Computed values

rev-vdW-DF2 run on adsorbed F atom on the Mo(111) surface, 9.7 F/nm² adlayer (5 per cell), weakest-bound atom in its most stable position, in the presence of the other adatoms finished: vibrational frequency of F in the fixed host (lowest of three modes) = 116 cm⁻¹, vibrational frequency of F in the fixed host (middle of three modes) = 242 cm⁻¹, vibrational frequency of F in the fixed host (highest of three modes) = 434 cm⁻¹